DFT results

## O3-NaCoO2 (space group R-3m), -1% uniaxial strain along [1-100]
HSE03 results
calculated VBM–CBM gap: 3.73 eV

## triclinic C8H26Al2N4 (space group P-1, no. 2), 6 GPa
evGW@r2SCAN results
calculated VBM–CBM gap: 6.77 eV